Simulation summary

LAK on r2SCAN geometries run on InGaZnO4 in a low-density amorphous state at 5.24 g/cm³, O atom (bonded to 3 In and 1 Ga; 3.10 Å from the defect) at an O vacancy (charge +2; the missing O was bonded to 2 Ga and 1 Zn; nearest metals Zn at 2.3 Å, Ga at 2.5 Å, Ga at 2.7 Å, In at 3.3 Å and Ga at 3.8 Å) (remark: such values missed their lab check; a learned potential made the glass; includes a lasting rearrangement of the glass) finished: oxygen-17 quadrupolar coupling C_Q = 3.20 MHz